Computed values

1. monoclinic B1 Ga3 In4 P8 (P2, no. 3), Pb_Ga defect (site 2 of 3), 1 in 6: BLYP calculated widest gap near the Fermi level 0.459 eV, calculated gap between filled and empty levels 0.000 eV
2. tetragonal Bi1 Ca1 Pd6 (P4/mmm, no. 123), Ti_Ca defect, 1 in 4: r2SCAN meta-GGA density of states within about 0.4 eV of the Fermi level 0.428 states/eV per atom
3. monoclinic Mo3 Ta1 W1 (010) (Cm, no. 8), 8.9 Å film: EAM (force field) surface energy 2.26 J/m²
4. tetragonal Mg1 Nb1 Zn2 (P4/mmm, no. 123): r2SCAN meta-GGA lattice constant a 2.947 Å, lattice constant c 7.446 Å, density 6.365 g/cm³, mean distance to the nearest neighbour 2.790 Å, shortest distance between two atoms 2.785 Å
5. tetragonal Ag1 Li2 Na1 Rb4 Te4 (I-42m, no. 121): PET-MAD-S 1.6 (machine-learned potential) bulk modulus 21 GPa
6. SnPtS2Se2 (C2/m): rev-vdW-DF2 onset of strong absorption (10 per μm) 1.128 eV, reflectance at 589 nm 46.50 %, refractive index at 589 nm 4.012, extinction coefficient at 589 nm 2.208, refractive index at 193 nm 1.668, extinction coefficient at 193 nm 2.086
7. TeSe5 (C2): DFT (PBEsol) elastic Debye temperature 210.1 K
8. orthorhombic Pt2 Ta1 (Cmcm, no. 63): HSE06 hybrid DFT density of states within about 0.2 eV of the Fermi level 0.283 states/eV per atom
9. cementite-type Cr3C (001), 8.9 Å film: HSE06 hybrid DFT calculated band gap 0.00 eV
10. tetragonal Cr1 Ru5 Si4 (P4/mmm, no. 123), V_Ru[0] defect (site 2 of 3), 40-atom cell, from the pure elements: r2SCAN meta-GGA (remark: not the ground state) formation energy 2.10 eV
11. hexagonal Ni3 Sc2 Si1 (10-10) (P63/mmc, no. 194), 4.3 Å film: r2SCAN+rVV10 surface energy 2.11 J/m²
12. Pt4In7Fe (Immm), close pair: HSE06 hybrid DFT (remark: doubtful: it includes the strain energy of another functional's geometry) interaction energy of the pair (negative for attraction) -0.341 eV
13. Al5Sb3Te3 (Pmm2), neutral Sb vacancy (site 2 of 2), 44-atom cell: PBEsol+D3(BJ) net spin moment of the cell 0.999 μB, largest spin moment on one atom 0.106 μB
14. monoclinic Au4 Mn2 Pd3 (C2/m, no. 12): r2SCAN meta-GGA (remark: not the ground state) calculated band gap 0.00 eV
15. MnGeN2 (Pna21): r2SCAN meta-GGA largest spin moment on one atom 4.047 μB [expt.: ordered moment 3.5 μB (for Mn, 298 K)]
16. rhombohedral O6 Ru1 Y3 (R-3, no. 148), Y_Ru[0] defect (site 1 of 2), 40-atom cell, from the pure elements: HSE06 hybrid DFT (remark: doubtful: it includes the strain energy of another functional's geometry) formation energy -2.54 eV